DFT results

Task: estimate the harmonic transition-state theory on r2SCAN+rVV10//rev-vdW-DF2 result for splitting of CCHCCHC* into co-products CCHC* and CHC* on the (111) face of nickel (remark: the same calculation in rev-vdW-DF2 missed its lab check on barriers).
Answer: log10 of the forward rate coefficient in s⁻¹ at 200 °C -2.3, log10 of the forward rate coefficient in s⁻¹ at 300 °C 0.5, log10 of the forward rate coefficient in s⁻¹ at 400 °C 2.5 and common logarithm of the rate constant of the back reaction in s⁻¹ per site, at 300 °C and unit coverages 4.2

Task: estimate the harmonic transition-state theory on rev-vdW-DF2 result for the elementary step Rh(acac)2* → Rh(CH3C(O)CHC(CH2)O)(acac)* + H* over Rh(211) (acac: acetylacetonate) (remark: this method missed its lab check on barriers).
Answer: log10 of the forward rate coefficient in s⁻¹ at 200 °C 8.2, log10 of the forward rate coefficient in s⁻¹ at 300 °C 8.6, log10 of the forward rate coefficient in s⁻¹ at 400 °C 8.9 and common logarithm of the rate constant of the back reaction in s⁻¹ per site, at 300 °C and unit coverages 4.6

Q: What does harmonic transition-state theory on r2SCAN+rVV10//rev-vdW-DF2 give for *SiFI3 → *SiI3 + *F on CoSi2(111) (Si-terminated) (remark: the same calculation in rev-vdW-DF2 missed its lab check on barriers; a lower path, on which other bonds change too, may exist; only an estimate, as no saddle converged; further bonds break past the saddle)?
A: The log10 of the forward rate coefficient in s⁻¹ at 200 °C is -1.1, the log10 of the forward rate coefficient in s⁻¹ at 300 °C is 1.3, the log10 of the forward rate coefficient in s⁻¹ at 400 °C is 3.0, the common logarithm of the rate constant of the back reaction in s⁻¹ per site, at 300 °C and unit coverages is -7.1 and the log10 of the reactive uptake coefficient per gas-surface collision at T = 300 °C is -10.7.

Task: estimate the harmonic transition-state theory on optB88-vdW//rev-vdW-DF2 result for ScCp2Cl dechlorination (ScCp2Cl* + AlI3* → ScCp2* + AlClI3*) over Al/Sc-terminated Al3Sc(111) (remark: the same calculation in rev-vdW-DF2 missed its lab check on barriers; further bonds break past the saddle).
Answer: log10 of the forward rate constant in site⁻¹ s⁻¹ at 200 °C and unit coverages 4.2, log10 of the forward rate constant in site⁻¹ s⁻¹ at 300 °C and unit coverages 5.7, log10 of the forward rate constant in site⁻¹ s⁻¹ at 400 °C and unit coverages 6.7 and common logarithm of the rate constant of the back reaction in s⁻¹ per site, at 300 °C and unit coverages 13.0